Mg3Y6Cu2Ni [#65], biaxially strained by -0.5% in the (010) plane by PBEsol -> minimum optical phonon frequency ω_min at the Γ point (imaginary modes negative) 62.94 cm^-1
Li3SbSe3S [#8] by rev-vdW-DF2 -> V/N 25 Å3/atom